* Ag2 La1 Sb2 Sr1 [No. 164]: PET-MAD-S 1.6 (machine-learned potential) lowest optical phonon at the zone centre (negative if imaginary) 40.70 cm⁻¹
* Cs2ZnI3Cl [Immm]: r²SCAN lowest optical phonon at the zone centre (negative if imaginary) -122.2 cm⁻¹, mean electronic relative permittivity 3.507, long-wavelength refractive index (mean over directions) 1.873
* Bi1 La1 O6 Sc2 [No. 146]: HSE06 density 6.546 g/cm³, mean distance to the nearest neighbour 2.126 Å, lattice constant a 5.734 Å, lattice constant c 14.27 Å, mean distance from the Sc site to its 6 nearest neighbours 2.112 Å
* C2 Ge1 Nb4 Sb1 [No. 187]: r²SCAN formation energy -0.6 eV/atom
* Ti3VNiZn [Imm2]: r2SCAN+rVV10 formation energy -0.2 eV/atom
* As4 Ga7 P3 [No. 160]: PET-OMAD-S (machine-learned potential) lowest optical phonon at the zone centre (negative if imaginary) 34.92 cm⁻¹, mean lattice thermal conductivity at 300 K 23.62 W/(m K), lattice thermal conductivity across the c axis at 300 K 26.74 W/(m K), lattice thermal conductivity along the c axis at 300 K 17.37 W/(m K), mean lattice thermal conductivity at 300 K with a single isotope of each element 24.12 W/(m K)
* ordered In0.25Ga0.25Al0.5P [No. 82]: SCAN volume 21 Å³/atom
* Al4 As1 In3 P6 [No. 160]: LDA (remark: doubtful: it includes the strain energy of another functional's geometry) formation energy -0.4 eV/atom
* zinc blende cadmium(II) telluride: r²SCAN shear modulus (Hill average) 14.15 GPa, Young's modulus (Hill average) 38.05 GPa, elastic constant C11 51.89 GPa, elastic constant C12 35.06 GPa, elastic constant C44 20.05 GPa [measured: shear modulus = 14.2 GPa, Young's modulus = 36.5 GPa (polycrystal, 298 K, hot-pressed Irtran), C11 = 53.51 GPa (zincblende, 298 K), C12 = 38.3 GPa (cubic, single crystal, 77 K, ultrasonic or resonance frequency), C44 = 19.94 GPa (zincblende, 298 K)]
* B2 Pb1 S6 Zr1 [No. 148]: PBEsol elastic constant C33 53.35 GPa, elastic constant C44 20.25 GPa, highest zone-centre vibration of the computed cell 818.3 cm⁻¹, Poisson's ratio (Hill average) 0.337, longitudinal speed of sound in a polycrystal 4.645 km/s, transverse speed of sound in a polycrystal 2.302 km/s
* Co1 Mo1 Ru4 [No. 146], (0001) in-plane biaxial strain of +0.8%: r²SCAN lowest optical phonon at the zone centre (negative if imaginary) 144.3 cm⁻¹
* S1 Se2 Sr3 [No. 164], +0.5% uniaxial deformation along [1-100]: HISS theoretical band gap 3.5 eV
* Bi1 I6 In1 Rb2 [No. 148], (11-20) in-plane biaxial strain of -3.6%: PBEsol lattice constant c 20.16 Å, density 4.669 g/cm³, mean distance to the nearest neighbour 3.180 Å, shortest distance from Rb to its first shell of neighbours 3.637 Å, longest distance from Rb to its first shell of neighbours 4.012 Å, strain normal to the (11-20) plane 3.687 %
* Ga1 Nb1 Pt1 [No. 216], +1% uniaxial deformation along [001]: PET-OMAD-S (machine-learned potential) volume 18 Å³/atom
* Ca1 La2 Mg3 [No. 123], constrained to the SrMg3La2 lattice: PBEsol resistivity from phonons at 300 K (in the basal plane) 70.88 μΩ cm, resistivity from phonons at 300 K (along c) 59.02 μΩ cm, electron-phonon coupling constant λ 0.394, electrons' mean free path at 300 K 4.034 nm
* CSe2 (carbon diselenide) [No. 205]: r2SCAN+D3(BJ) volume 30 Å³/atom